Calculated properties

BFe6Ge2 (P-62m)
functional: DFT (r2SCAN)
shear sound speed (polycrystalline): 3.258 km/s
elastic Debye temperature θ_D: 481.5 K

FeNi3PdTi3 (P4mm), constrained to the Mn3FePdNi3 lattice
functional: DFT (r2SCAN)
net spin moment: 0.66 Bohr magnetons per atom

W3GaC2 (P63/mmc)
functional: WC
remark: doubtful: it includes the strain energy of another functional's geometry
heat of formation: 0.10 eV per atom

Hf2KLaO6 (Amm2)
functional: r2SCAN+rVV10
remark: doubtful: it includes the strain energy of another functional's geometry
heat of formation: -3.70 eV per atom